Calculated properties

Within r²SCAN, Ge1 Mn2 W1 (P4/mmm) is found to have an average DOS within approximately ±0.2 eV of the Fermi level of 0.305 states/eV per atom and an avg. Fermi velocity v_F of 4.219 10⁵ m/s. Within r²SCAN, famatinite Cu3SbS4 (uniaxial [001] strain of +0.5%) is found to have an average DOS within approximately ±0.2 eV of the Fermi level of 0.141 states/eV per atom, a strain energy per atom of 0.064 meV/atom and a uniaxial stress σ (positive in tension) of 0.238 GPa. H6 Ni1 Sb1 (R-3) (under 3 GPa) was studied in LDA, where its average DOS within approximately ±0.2 eV of the Fermi level equals 0.200 states/eV per atom. Within r²SCAN, Bi2 Cr2 Ra1 (I4/mmm) is found to have an average DOS within approximately ±0.2 eV of the Fermi level of 0.488 states/eV per atom and a maximum atom-resolved spin moment of 3.983 μ_B. S2 Se4 Ta1 Ti2 (P3m1) was studied in r²SCAN+D3(BJ), where its average DOS within approximately ±0.2 eV of the Fermi level equals 0.328 states/eV per atom. PtSeTe (P3m1) was studied in HSE06, where its average DOS within approximately ±0.2 eV of the Fermi level equals 0.341 states/eV per atom. Within HISS, CrPt4Ni3 (I4/mmm) (-2.4% uniaxial strain along [001]) is found to have an average DOS within approximately ±0.2 eV of the Fermi level of 0.274 states/eV per atom, a spin polarization near E_F of -43.42 % and a maximum atom-resolved spin moment of 3.107 μ_B. Fe1 Ta1 Ti2 (P4/mmm) was studied in HSE06, where its average DOS within approximately ±0.2 eV of the Fermi level equals 0.481 states/eV per atom and its avg. Fermi velocity v_F equals 5.030 10⁵ m/s. HgCu5 (Amm2) was studied in r²SCAN, where its average DOS within approximately ±0.2 eV of the Fermi level equals 0.271 states/eV per atom and its total energy with respect to the P-62m structure equals 32.52 meV/atom. Al2 Co3 (P4/mmm) was studied in r²SCAN, where its average DOS within approximately ±0.2 eV of the Fermi level equals 0.497 states/eV per atom and its maximum atom-resolved spin moment equals 2.099 μ_B. Within WC, HfRh4Cu2Si (P4/mmm) is found to have an average DOS within approximately ±0.2 eV of the Fermi level of 0.571 states/eV per atom. Within WC, Ag1 Al1 Sr2 (P2_1/m) is found to have an average DOS within approximately ±0.2 eV of the Fermi level of 0.776 states/eV per atom. B2 Co1 Fe2 (Immm) was studied in GGA-PBEsol, where its average DOS within approximately ±0.2 eV of the Fermi level equals 0.764 states/eV per atom, its spin polarization near E_F equals -23.53 %, its maximum atom-resolved spin moment equals 1.667 μ_B, its MAE per atom (> 0 for easy axis) equals -0.053 meV/atom, its magnetocrystalline anisotropy constant K (K > 0 for an easy axis) equals -1.018 MJ/m³ and its orbital moment of the most magnetic element equals 0.033 μ_B. hexagonal ZrRuP ((11-20) biaxial strain, ε = -0.5%) was studied in LDA (remark: doubtful: the average over energy may be far from the value at the Fermi level itself, and can even change the other way), where its average DOS within approximately ±0.2 eV of the Fermi level equals 0.641 states/eV per atom. Li6 Ti1 Y2 (P6/mmm) was studied in HISS, where its average DOS within approximately ±0.2 eV of the Fermi level equals 0.544 states/eV per atom, its spin polarization near E_F equals 11.06 % and its maximum atom-resolved spin moment equals 2.339 μ_B. Within MVS, In1 N2 S1 Ti4 (P-6m2) (+2.4% (11-20) biaxial strain, out-of-plane dimension fixed) is found to have an average DOS within approximately ±0.2 eV of the Fermi level of 0.548 states/eV per atom.